First-principles data

| formula | symmetry | system | functional | remark | result |
|---|---|---|---|---|---|
| TiNi₄GeO₈ | No. 216 | N_{O} (next to 1 Ge), doped with 3.12% nitrogen | r2SCAN+rVV10 | not the ground state | theoretical gap between filled and empty levels 0.000 eV |
| rutile germanium dioxide(001) | - | 5.8 Å thick film | DFT (PBEsol) | - | electron affinity 5.93 eV |